Computed values

crystal; symmetry; case; theory; remark; computed largest energy gap near the Fermi level [eV]; computed energy separation between the highest filled and lowest empty states [eV]; net spin magnetisation per cell [Bohr magnetons]; maximum site-projected spin moment [Bohr magnetons]
monoclinic barium manganese oxide Ba2MnO3; No. 15; substitutional chromium on the manganese site (Cr_Mn), 1 in 4; HSE06; not the ground state; 2.088; 2.088; 19; 3.908